Formula & Space group & observed & Method & Result \\
\hline
TmAgSe2 & P-421m & TmAgSe2 (orthorhombic, AgErSe2 type, P212121): density 7.35 g/cm³ (X-ray density) & DFT-PBEsol & density 7.749 g/cc; mean nearest-neighbour distance 2.700 Å; unit cell dimension a 6.677 Å; unit-cell parameter c 4.179 Å; avg. NN distance at the Se site (5 neighbors) 2.764 Å \\
RbGdS2 & P63/mmc & - & DFT-PBEsol & density 4.723 g/cc; mean nearest-neighbour distance 2.898 Å; unit cell dimension a 4.060 Å; unit-cell parameter c 15.12 Å; avg. NN distance at the Gd site (6 neighbors) 2.767 Å \\
Sc2OsAg & P4/mmm & - & DFT-PBEsol & density 9.047 g/cc; mean nearest-neighbour distance 2.798 Å; unit cell dimension a 3.203 Å; unit-cell parameter c 6.942 Å; avg. NN distance at the Os site (8 neighbors) 2.739 Å \\
In4Pd6SnPb & C2/m & - & DFT-r2SCAN & density 10.85 g/cc; mean nearest-neighbour distance 2.793 Å; unit cell dimension a 14.01 Å; b 4.648 Å; unit-cell parameter c 8.175 Å; interaxial angle β in the conventional cell 125.0 deg \\
Cs2ZrClBr5 & I4mm & - & DFT-r2SCAN & density 4.042 g/cc; mean nearest-neighbour distance 2.872 Å; unit cell dimension a 7.724 Å; unit-cell parameter c 10.91 Å; avg. NN distance at the Zr site (6 neighbors) 2.612 Å \\
HgWO4 & Cmcm & HgWO4 (monoclinic, C2/c): density 9.212 g/cm³ & DFT-HSE06 & density 9.207 g/cc; mean nearest-neighbour distance 1.973 Å; unit cell dimension a 3.763 Å; b 15.78 Å; unit-cell parameter c 5.450 Å; shortest interatomic distance involving W 1.881 Å \\
In4N3P & Cm & - & DFT-r2SCAN & density 6.193 g/cc; mean nearest-neighbour distance 2.219 Å; unit cell dimension a 12.01 Å; b 7.387 Å; unit-cell parameter c 8.788 Å; interaxial angle β in the conventional cell 132.9 deg \\
Li2MgSiS4 & I-4 & - & DFT-HSE06 & density 1.998 g/cc; mean nearest-neighbour distance 2.249 Å; unit cell dimension a 5.585 Å; unit-cell parameter c 10.37 Å; avg. NN distance at the Si site (4 neighbors) 2.128 Å \\